Crystal	Space group	Method	N(E) within ~0.2 eV of E_F [states/eV per atom]
CaNiSn	P4/nmm	r2SCAN	0.701
Sc5PtAu4	#123	SCAN+rVV10	0.553